Simulation summary

r2SCAN meta-GGA run on CuAgGa4As2Te4 in C222 (remark: doubtful: the gap is so narrow that the bands may be inverted) finished: electron effective mass m* = 0.03 m₀
N12-SX run on MgHfSe₃ in #148 finished: calculated minimum direct energy gap = 2.611 eV
DFT (PBEsol) run on Na₂Rh in #225 (remark: without LO-TO splitting) finished: ω_max(Γ) = 169 cm^-1
optB88-vdW run on Sr₃As₂ in #164 (remark: doubtful: it relaxed to a cell whose proportions differ from the given one's by over 8%) finished: largest normal-mode wavenumber at the simulation cell's Brillouin-zone center = 170.7 cm^-1
HSE06 hybrid DFT run on double perovskite Sr₂AlNbO₆ finished: median optical transition energy = 10.92 eV
DFT (PBEsol) run on WB4 in P63/mmc (remark: without LO-TO splitting) finished: ω_max(Γ) = 954 cm^-1
HSE12+SOC run on CaCdBi in #139 finished: calculated bandgap energy = 0.00 eV
optB86b-vdW run on MgHf₂Sn in #123 finished: minimum optical phonon frequency ω_min at the Γ point (imaginary modes negative) = 120.6 cm^-1